At the r²SCAN+SOC level, positive charge carriers (holes) in C10H12CdN4O4 (space group P-1) (remark: The holes are so heavy that they may hop rather than move in bands, which the calculation assumes) shows a Seebeck coefficient S at T = 900 K and doping concentration 1e+18 cm⁻³ of 902 uV/K, a Seebeck coefficient S at T = 900 K and doping concentration 1e+19 cm⁻³ of 704 uV/K, a Seebeck coefficient S at T = 900 K and doping concentration 1e+20 cm⁻³ of 506 uV/K and a Seebeck coefficient S at T = 900 K and doping concentration 1e+21 cm⁻³ of 310 uV/K.
At the r²SCAN level, Gd2Ti4O11 (space group C2/c) shows a centroid of the Gd-projected phonon DOS of 123 cm^-1, a centroid of the Ti-projected phonon DOS of 325 cm^-1 and a centroid of the O-projected phonon DOS of 436 cm^-1.
According to r²SCAN, CaMgIn4S8 (space group R3m) (evaluated at temperature T = 300 K) has a lattice thermal conductivity along the a axis of 1.9 W m⁻¹ K⁻¹, a lattice contribution to the b-axis thermal conductivity of 1.9 W m⁻¹ K⁻¹ and a phonon thermal conductivity parallel to c of 1.8 W m⁻¹ K⁻¹.
At the r²SCAN level, La2SiO4Te (space group Pbcm) (remark: without LO-TO splitting) shows a highest-frequency Γ mode without LO–TO splitting of 931 cm^-1.
At the r²SCAN+U and HSE06 level, Ni2ScAsO6 (space group R3) shows an elastic stiffness constant C15 of -11.9 GPa.
According to r²SCAN+SOC, mobile electrons in Ag3CrO4F (space group P-43m) (remark: The undoped crystal's own electrons and holes change the coefficient by 10 μV/K or more up to 10¹⁸ per cm³ at 900 K, and the second set's often at heavier doping and lower temperature too. Those values hang on the gap, and on giving electrons and holes the same relaxation time. r2SCAN usually makes a gap too narrow. HSE06 gives these bands a gap of 2.45 eV) has a Seebeck coefficient S at T = 300 K and doping concentration 1e+18 cm⁻³ of -680 uV/K, a Seebeck coefficient S at T = 300 K and doping concentration 1e+19 cm⁻³ of -482 uV/K, a Seebeck coefficient S at T = 300 K and doping concentration 1e+20 cm⁻³ of -287 uV/K and a Seebeck coefficient S at T = 300 K and doping concentration 1e+21 cm⁻³ of -120 uV/K.
At the r²SCAN level, Ge4SeS3 (space group P-1) shows a temperature coefficient of the conduction band edge at 300 K (fixed lattice) of -0.18 meV/K, a zero-point shift ΔE_CBM excluding lattice expansion of -34 meV and an electron–phonon renormalisation of the conduction band minimum at 300 K with fixed lattice parameters of -71 meV.
At the r²SCAN+SOC level, mobile electrons in HgCd3S4 (space group Pmn2_1) shows a Seebeck coefficient S at T = 600 K and doping concentration 1e+18 cm⁻³ of -331 uV/K, a Seebeck coefficient S at T = 600 K and doping concentration 1e+19 cm⁻³ of -152 uV/K and a Seebeck coefficient S at T = 600 K and doping concentration 1e+20 cm⁻³ of -49 uV/K.